- a free-standing (110) film of 8 cation layers cut from polar orthorhombic (Pca21) ZrO2, polar axis c, with 1 H2O taken up on each face per 37 Å² cell: r2SCAN+rVV10 (remark: not checked against measurements) mean bond length in cation plane 1 from each surface, averaged over both sides 2.104 Å, mean bond length in cation plane 2 from each surface, averaged over both sides 2.140 Å, mean bond length in cation plane 3 from each surface, averaged over both sides 2.143 Å, mean bond length in cation plane 4 from each surface, averaged over both sides 2.146 Å
- substrate-free HfO2 film with a thickness of 6 cation layers, cut parallel to the (001) plane of the polar Pca21 crystal, polar axis ∥ c, adsorbate-free, P+ and P− faces refer to the as-cut slab: r2SCAN+rVV10 (remark: not checked against measurements; the film left that phase as it relaxed, and what it became depends on the search) mean metal–ligand bond distance ⟨d⟩ in metal layer 1 numbered from the positive polar face 2.053 Å, mean metal–ligand bond distance ⟨d⟩ in metal layer 2 numbered from the positive polar face 2.113 Å, mean metal–ligand bond distance ⟨d⟩ in metal layer 3 numbered from the positive polar face 2.119 Å, mean metal–ligand bond distance ⟨d⟩ in metal layer 4 numbered from the positive polar face 2.119 Å, mean metal–ligand bond distance ⟨d⟩ in metal layer 5 numbered from the positive polar face 2.113 Å, mean metal–ligand bond distance ⟨d⟩ in metal layer 6 numbered from the positive polar face 2.053 Å